Simulation summary

m-ZrO₂, scandium-for-zirconium substitution neighboring an aluminum-for-zirconium substitution, charge -1, spin 1/2, about C1 symmetry, nucleus: Zr with 7 O at 2.06 to 2.31 Å, 4.01 Å from the atom with the most spin / PBEsol on HSE06 geometries (remark: this charge is never the stable one; the isotropic part lacks core polarization) / b(⁹¹Zr) (axial hf coupling, A∥ = a + 2b): -0.23 MHz
TiBr4 adsorbed on Al-terminated γ-TiAl(110) precovered with 8.8 CH3 per nm², 1.37 nm² cell / optB88-vdW//rev-vdW-DF2 (remark: the same calculation in rev-vdW-DF2 missed its lab check on clean surfaces; the surface itself rearranges; the layer rearranges into a lower form than its reference; the search may have missed a lower arrangement of the layer; may include a further rebuilding of the surface; the layer is metastable) / adsorption energy E_ads (negative = bound): -0.83 eV
ordered Hf₀.₅Zr₀.₅O₂ (#7), vacancy on the oxygen sublattice neighboring a lanthanum-for-zirconium substitution, at an O site coordinated by 1 Hf and 2 Zr (mean distance 2.11 Å), magnetic moment 1 μB in charge state -2 and 0 μB in charge state -3 / HSE06 (remark: one charge is never the lowest (negative U)) / total mass-weighted distortion ΔQ (-2/-3): 2.76 amu^½ Å / max. atomic displacement, -2/-3: 0.19 Å
w-AlN, zirconium-for-aluminum substitution neighboring a boron-for-aluminum substitution, charge -1, spin 1, about Cs symmetry, nucleus: Al with 4 N at 1.87 to 1.90 Å, 5.39 Å from the atom with the most spin, mean of 2 alike / DD-PBE0 on HSE06 geometries (remark: sensitive to the k-mesh) / ²⁷Al nuclear quadrupole coupling constant (NQCC): 2.09 MHz / net spin within the atom's Voronoi cell: 0.009 electrons
bare Mo(110) surface, band of the antisymmetric N-H stretch of NH2 bonded to two Mo (2 modes per cell) at the reacting site after the step N2H4 → NH2* + NH2* (N2H4 dissociates at its N-N bond), A_cell = 1.1 nm² / PBEsol (remark: such values missed their lab check in r2SCAN+rVV10; the product may have lower forms) / ω_harm (intensity-weighted mean): 3405 cm^-1
gas-phase abstraction Ru(CH3)Cp(CO)2 + CH3 → Ru(CH2)Cp(CO)2 + CH4 / PW6B95-D3(BJ)//ωB97X-D3(BJ) (remark: the same calculation in ωB97M-V missed its lab check on activation energies) / Δ‡H at 298 K (doublet PES, referenced to separated reactants): 34.5 kJ mol⁻¹
silanol-terminated SiO₂ (α-cristobalite, (101) face) with 4.9 single ≡Si–OH sites per nm², O atom (in H5O3Si2; bonded to 2 O) of the adsorbed product of the step O-SiH2(SiH3)* + O3 → O-SiH(SiH3)(OOOH)* (earlier: Si3H8 binds at O-H and loses SiH3 as SiH4), θ = 0.61 nm⁻² / r2SCAN+rVV10 (remark: the product may have lower forms) / smallest bonded O–O distance: 1.41 Å / O-O bond length (max): 1.48 Å / vertical position with respect to the top non-H surface atom prior to adsorption: 2.2 Å
α-In₂Se₃-structured Ga₂S₃ single layer, at +4% biaxial strain, in a form with both metals fourfold, on the polar form's lattice / r2SCAN+rVV10 (remark: not checked against measurements) / total energy referenced to the polar state: 9.77 meV per 5-atom cell
CH₃CH(CH₃)OH* → CH₃CH(CH₂)OH* + H* step on ruthenium(0001) carrying 1.9 preadsorbed 1,3-cyclohexadiene (chd) molecules per nm², 1.59 nm² cell, chd: 1,3-cyclohexadiene / rev-vdW-DF2 (remark: this method missed its lab check on clean surfaces' barriers) / ETS − EIS, with the adsorbed reactant as initial state: 0.77 eV
reaction H2* → 2 H* on Ru/Si-terminated CsCl-type RuSi(110) precovered with 14.4 H per nm², lateral cell area: 0.97 nm² / rev-vdW-DF2 (remark: this method missed its lab check on clean surfaces' barriers; getting through the layer probably has a higher barrier; it binds differently on the clean surface) / transition-state energy relative to that on the clean surface, both referenced to the gas phase: 0.24 eV
single Bi adatom at a type-A step edge (square microfacet) of Os(0001) / r2SCAN+rVV10 / dNN(Os) at the step foot: 2.88 Å / Bader partial charge at the base of the step: 0.32 e / size of the Hirshfeld local spin moment at the step foot: 0.00 Bohr magnetons
cubic BN (#216), hydrogen interstitial defect neighboring a beryllium-for-boron substitution, defect charge of 0 / r2SCAN / partial charge q from Bader analysis of one N atom 1.5 Å away from the defect center, the lower in signed value of 2 types there: -2.22 e / partial charge q from Bader analysis of one N atom 1.5 Å away from the defect center, the higher in signed value of 2 types there: -1.90 e / average net Bader charge of 2 nitrogen atoms at a distance of 1.9 Å from the defect centre: -2.26 e / average net Bader charge of 4 boron atoms at a distance of 2.4 Å from the defect centre: 2.20 e / B Bader charge (one atom, 2.5 Å from the defect center): 2.21 e / B Bader charge (one atom, 2.7 Å from the defect center): 2.19 e
cubic TiN (#225), decohesion at a (100) layer of manganese atoms substituting for titanium, 2.79 Mn/nm² (1 per 4 in-plane primitive cells), charge-neutral cell, cleaved between planes 2.12 Å apart, Ti and N in the outermost layer of both faces / PBEsol on rescaled r2SCAN geometries (remark: not checked against measurements) / rigid ΔW_sep per Mn atom (doped minus pure crystal): -0.60 eV / ideal cleavage strength (rigid separation, estimated at the opening where the r2SCAN stress peaks): 30.7 GPa / relative change in peak traction compared with the pure crystal, estimated at the r2SCAN peak opening: -8.4 %
(2×1) Si(100) with Cl on every dimer atom, one each, etch step (*Si)2(*SiCl)SiCl + F(g) → (*Si)2SiClF + *SiCl• (F• breaking the Si-Si dimer bond), A = 1.18 nm² per surface cell / r2SCAN+rVV10 (remark: this method missed its lab check on barriers; no saddle was found; semilocal DFT tends to lower or remove radicals' barriers) / forward activation energy, relative to the initial state (IS): 0.00 eV
amorphous Ga-Zn mixed oxide with a molar Ga-to-Zn ratio of 2:1, Zn atom (bonded to 4 O; 2.42 Å from the defect) at interstitial H (charge +1; as a hydroxyl; nearest metals Zn at 2.4 Å, Ga at 2.5 Å, Ga at 2.8 Å, Ga at 2.8 Å and Ga at 2.9 Å) / r2SCAN (remark: not checked against measurements; a learned potential made the glass; includes a lasting rearrangement of the glass; without the cell's charged background, about 0.2 eV higher per unit of positive charge; with the core hole its sign may differ) / initial-state contribution to the Zn 1s binding energy shift from the average over Zn atoms in the defect-free film: 0.06 eV / initial-state ΔBE(Zn 1s) vs. the same atom without the defect: 0.21 eV
additional S atom in a-Ru₅₀Ta₅₀, in one cell, at the most stable site, with nearby atoms Ru 2.33, Ru 2.39, Ta 2.44, Ta 2.46, Ta 2.48, Ru 2.50, Ta 2.76, Ru 2.82 Å away / r2SCAN (remark: a learned potential made the glass) / S vibrational frequency (frozen host, lowest of three modes): 261 cm^-1 / intermediate of the three vibrational eigenfrequencies of the S atom in a static host: 308 cm^-1 / S vib. freq. (highest of 3, fixed host): 382 cm^-1
cubic Y₂O₃, zinc-for-yttrium substitution, Y site, CN = 6 (O), d_avg = 2.28 Å, M = 0 μB (q = -1), 1 μB (q = -2) / HSE06 (remark: it has rearranged away from the named sites; one charge is never the lowest (negative U)) / total mass-weighted distortion ΔQ (-1/-2): 5.97 amu^½ Å / max. atomic displacement, -1/-2: 0.68 Å
complex of BH₂Br with AlH₂Br formed when BHBr₂ and AlH₃ exchange ligands in the gas phase, spin singlet / r2SCAN-D4//ωB97X-D3(BJ) (remark: not checked against measurements) / enthalpy change from the free reactants at 298 K: -238.8 kJ mol⁻¹
β-Si₃N₄, rhodium interstitial defect, charge -2, spin 1/2, about C3h symmetry, nucleus: Rh with 3 Si at 2.45 to 2.47 Å and 3 N at 2.55 to 2.58 Å, part of the defect and with the most spin / DD-PBE0 on HSE06 geometries (remark: transition-metal guests' couplings missed their lab check; this charge is never the stable one; the orbital term is left out, and may be large) / anisotropic ¹⁰³Rh hyperfine constant b (A∥ = a + 2b): 0.89 MHz
Zn₂SnO₄ (P₄₁₂₂) with 12.5% of the Zn sites occupied by Ga (3.1×10²¹ cm⁻³), neutral dopants periodically arranged on sites of symmetry 2 with 6-fold oxygen coordination, undoped lattice constants from r2SCAN, SOC omitted / TASK on r2SCAN geometries (remark: not checked against measurements; another form is close in energy, and other methods may prefer it; the valence band edge is ill-defined) / Ev(doped) − Ev(undoped) for the lowest sublevel of the split edge: -1.197 eV / share of the valence-band-edge spectral weight in the lowest split level: 8 % / Ev(doped) − Ev(undoped) for the second-lowest sublevel of the split edge: -0.109 eV / spectral weight of the second-lowest VBM-derived level: 49 % / ΔE on doping of the third-lowest level into which the VB edge splits: 0.045 eV / third-lowest split VB-edge level spectral weight: 26 %
amorphous Al2O3 with 7.2 F per nm², ligand transfer F* + Zn(C2H5)2 → C2H5* + ZnF(C2H5), which hands C2H5 to a top Al atom (originally bonded to 2 O and 2 F), 1.11 nm² cell / transition-state theory on RPBE//r2SCAN+rVV10 (remark: r2SCAN+rVV10 missed its lab check on barriers; one patch of a glass that a learned potential made; the products lie above the transition state; the surface is metastable, as it has a lower form; this method's largest rise lies between other states) / log10 r (r in s⁻¹ per free site) from the gas phase at 1 Torr, 150 °C: -7.3 / log10 r (r in s⁻¹ per free site) from the gas phase at 1 Torr, 250 °C: -6.0 / log10 r (r in s⁻¹ per free site) from the gas phase at 1 Torr, 350 °C: -5.0
Al₃Sc film growth on Al₃Sc(111) (Al/Sc termination) from ScI₃–Al(N(CH₃)₂)3–H₂ thermal ALD cycles, doses: 10 Pa for 2 s then 100 Pa for 10 s then 100 Pa for 10 s, with 5 s purges / a mean-field microkinetic model on optB88-vdW//rev-vdW-DF2 (worse than guessing on published processes) (remark: this model missed its lab check; saturation is unsure, as dense layers rebuild the surface; no growth of Al3Sc, with solid ScN favoured; that may be false, as this functional puts deposition too far uphill; not yet steady) / net Al growth per cycle at 400 °C: -0.056 atoms/nm² / net Sc growth per cycle at 400 °C: 0.021 atoms/nm²
homogeneous gas reaction BBr₃ + GeH₃ → BBr₂ + GeH₃Br (abstraction route) / transition-state theory with Eckart tunneling on ωB97M-V//ωB97X-D3(BJ) / base-10 logarithm of the high-pressure-limit probability of reaction per collision at 100 °C: -14.6 / base-10 logarithm of the high-pressure-limit probability of reaction per collision at 200 °C: -12.5 / base-10 logarithm of the high-pressure-limit probability of reaction per collision at 300 °C: -11.0 / base-10 logarithm of the high-pressure-limit probability of reaction per collision at 400 °C: -10.0
zinc-blende InP (F-43m), Se on P's site next to a vacancy of In, charge -2 / r2SCAN (remark: such values missed their lab check, which had only other elements; one k-point can split like atoms by about 0.3 eV) / initial-state P 2p core-level binding-energy shift relative to the perfect crystal, averaged over 3 atoms 2.8 Å from the defect center: -1.01 eV / initial-state In 3d core-level binding-energy shift relative to the perfect crystal, averaged over 3 atoms 3.3 Å from the defect center: -0.16 eV / initial-state In 3d core-level binding-energy shift relative to the perfect crystal, averaged over 6 atoms 4.2 Å from the defect center: -0.61 eV / initial-state In 3d core-level binding-energy shift relative to the perfect crystal, averaged over 3 atoms 5.0 Å from the defect center: -0.63 eV